## diamond(111) with H on all top C atoms, one apiece, etch step (*C)2CH2 + H(g) → (*C)CH3 + *C• (H• breaking the C-C back bond; once the site has reacted with 1 H2), 0.88 nm² cell
r²SCAN+rVV10 results
remark: its electronic state is in doubt
bond length of the newly formed C–H bond in the product state: 1.09 angstrom